First-principles data

W2IrCu in I4/mmm
functional: MS-B86bl
density of states within about 0.2 eV of the Fermi level: 1.073 states/eV per atom
mean Fermi velocity: 3.247 10⁵ m/s

monoclinic Sr4ZnCdBi4 in Cm, monoclinic, +3.6% biaxial strain in the (001) plane
functional: MACE-MPA-0 (machine-learned potential)
energy relative to the unstrained cell: 13.68 meV/atom
mean in-plane stress, positive in tension: 1.878 GPa